{"compound": "perovskite YScO3", "method": "DFT-HSE06", "cell parameter a [Å]": 5.693, "unit-cell edge length b [Å]": 7.917, "cell parameter along the c axis [Å]": 5.412}
{"compound": "Sr2Ag3AlSn4", "space_group": "#115", "method": "DFT-r2SCAN", "cell parameter a [Å]": 4.543, "cell parameter along the c axis [Å]": 12.26, "density [g/cm3]": 6.568, "mean nearest-neighbour (NN) spacing [Å]": 2.916, "avg. distance from Al to its 4 NNs [Å]": 2.811}
{"compound": "ScAgPtO4", "space_group": "#74", "method": "DFT-r2SCAN", "cell parameter a [Å]": 6.352, "unit-cell edge length b [Å]": 6.473, "cell parameter along the c axis [Å]": 8.835}
{"compound": "AgFeF4", "space_group": "#63", "system": "substitutional ruthenium on the iron site (Ru_Fe), substitution level 1/6", "method": "DFT-r2SCAN", "remark": "not the ground state", "cell parameter a [Å]": 3.905, "unit-cell edge length b [Å]": 11.28, "cell parameter along the c axis [Å]": 7.518, "mean distance between the dopant and its 6 nearest neighbours [Å]": 1.971, "volume change per atom [%]": 0.695}
{"compound": "Ru3CuAl6", "space_group": "Amm2", "method": "DFT-r2SCAN", "cell parameter a [Å]": 4.341, "unit-cell edge length b [Å]": 4.342, "cell parameter along the c axis [Å]": 14.38}
{"compound": "La2Cu2O5", "space_group": "#55", "system": "substitutional lead on the copper site (Pb_Cu), substitution level 1/8", "method": "DFT-r2SCAN", "cell parameter a [Å]": 5.630, "unit-cell edge length b [Å]": 10.58, "cell parameter along the c axis [Å]": 3.880, "mean distance between the dopant and its 4 nearest neighbours [Å]": 2.252, "volume change per atom [%]": 3.829}
{"compound": "Pt2AuSn4", "space_group": "#166", "system": "substitutional gallium on the tin site (Ga_Sn) (6-fold site), substitution level 1/16", "method": "DFT-r2SCAN", "cell parameter a [Å]": 4.372, "cell parameter along the c axis [Å]": 27.67, "mean distance between the dopant and its 6 nearest neighbours [Å]": 2.820, "volume change per atom [%]": -1.075}
{"compound": "Cu2BiO4", "space_group": "#15", "system": "substitutional tin on the bismuth site (Sn_Bi), substitution level 1/4", "method": "DFT-r2SCAN", "cell parameter a [Å]": 8.007, "unit-cell edge length b [Å]": 9.687, "cell parameter along the c axis [Å]": 5.711, "mean distance between the dopant and its 8 nearest neighbours [Å]": 2.237, "volume change per atom [%]": -3.366}
{"compound": "triclinic NbS3", "system": "substitutional germanium on the sulfur site (Ge_S) (site 4 of 6), substitution level 1/24", "method": "r2SCAN+rVV10", "cell parameter a [Å]": 5.013, "unit-cell edge length b [Å]": 6.703, "cell parameter along the c axis [Å]": 9.228, "mean distance between the dopant and its 4 nearest neighbours [Å]": 2.711, "volume change per atom [%]": 0.068}
{"compound": "SrAgCu", "space_group": "#187", "method": "DFT-r2SCAN", "cell parameter a [Å]": 4.508, "cell parameter along the c axis [Å]": 4.151, "density [g/cm3]": 5.888, "mean nearest-neighbour (NN) spacing [Å]": 2.845, "shortest interatomic contact [Å]": 2.603}
{"compound": "FeCoPtNi", "space_group": "#47", "system": "substitutional copper on the cobalt site (Cu_Co), 12.5% Cu doping", "method": "DFT-PBEsol", "cell parameter a [Å]": 3.593, "unit-cell edge length b [Å]": 3.617, "cell parameter along the c axis [Å]": 3.679, "mean distance between the dopant and its 12 nearest neighbours [Å]": 2.587, "volume change per atom [%]": 0.337}
{"compound": "Cr3Rh5", "space_group": "#38", "method": "DFT-r2SCAN", "remark": "doubtful", "cell parameter a [Å]": 4.312, "unit-cell edge length b [Å]": 5.496, "cell parameter along the c axis [Å]": 9.250, "density [g/cm3]": 10.16, "mean nearest-neighbour (NN) spacing [Å]": 2.634, "avg. distance from Cr to its 12 NNs [Å]": 2.688}
{"compound": "orthorhombic Cd2SnO4", "system": "substitutional beryllium on the tin site (Be_Sn), substitution level 1/4", "method": "DFT-r2SCAN", "cell parameter a [Å]": 5.637, "unit-cell edge length b [Å]": 9.673, "cell parameter along the c axis [Å]": 3.186, "mean distance between the dopant and its 6 nearest neighbours [Å]": 2.101, "volume change per atom [%]": -2.268}
{"compound": "Na2AgSbCl6", "space_group": "#146", "system": "substitutional magnesium on the silver site (Mg_Ag), substitution level 1/4", "method": "DFT-r2SCAN", "cell parameter a [Å]": 6.911, "cell parameter along the c axis [Å]": 18.66, "mean distance between the dopant and its 6 nearest neighbours [Å]": 2.541, "volume change per atom [%]": -0.236}
{"compound": "LiBaGaP2", "space_group": "C2/m", "method": "DFT-HSE06", "cell parameter a [Å]": 12.93, "unit-cell edge length b [Å]": 4.069, "cell parameter along the c axis [Å]": 9.931, "density [g/cm3]": 4.147, "mean nearest-neighbour (NN) spacing [Å]": 2.565, "interaxial angle β in the conventional cell [deg]": 122.2}
{"compound": "NbPdSi", "space_group": "Pnma", "system": "Pb substituting for Nb, 12.5% Pb", "method": "DFT-r2SCAN", "cell parameter a [Å]": 6.526, "unit-cell edge length b [Å]": 3.811, "cell parameter along the c axis [Å]": 7.495, "mean distance between the dopant and its 13 nearest neighbours [Å]": 2.987, "volume change per atom [%]": 3.122}